First-principles data

According to HISS, O vacancy in the vicinity of the a-InGa$_{3}$Zn$_{2}$O$_{8}$/a-HfO$_{2}$ interface (a-InGa$_{3}$Zn$_{2}$O$_{8}$ side, 4.0 Å from interface 2, local coordination 1 Ga + 3 In) (remark: one site in one model; a metastable level in HSE06; the glass itself may hold the carrier; the defect moves or rebonds away from this site; includes a wider rearrangement of the stack; not converged with the cell's size; the same calculation in HSE06 missed its lab check) has a trap energy E$_{T}$ − E$_{V}$ for the +1/0 transition, with respect to the a-InGa$_{3}$Zn$_{2}$O$_{8}$ valence band of 3.26 eV.
According to TASK, Sn substituting for Ga, with H added, near the a-Al$_{2}$O$_{3}$/a-InGa$_{3}$Zn$_{2}$O$_{8}$ interface (0.7 Å into the a-InGa$_{3}$Zn$_{2}$O$_{8}$ from interface 1) (remark: one site in one model; a metastable level in HSE06; the glass itself may hold the carrier; an unsure charge correction; the same calculation in HSE06 missed its lab check) has a trap energy E$_{T}$ − E$_{V}$ for the +2/+1 transition, with respect to the a-InGa$_{3}$Zn$_{2}$O$_{8}$ valence band of 2.25 eV.